Compound  Case  Method  Remark  Initial-state O 1s core-level binding energy shift relative to the O average in the defect-free film [eV]  O 1s binding energy shift in the initial-state approximation, relative to the same atom without the defect [eV]
amorphous InGaZnO4  O atom (bonded to 1 Ga and 3 Zn; 3.87 Å from the defect) at interstitial H (charge -1; as a hydroxyl; nearest metals In at 2.6 Å, Zn at 2.6 Å, Ga at 2.7 Å, In at 2.7 Å and In at 2.7 Å)  r2SCAN  not checked against measurements; a learned potential made the glass; metals trap two of the electrons, and in HSE06 such forms are almost never as stable as charge +1; without the cell's charged background, about 0.2 eV higher per unit of positive charge; with the core hole its sign may differ  0.79  0.01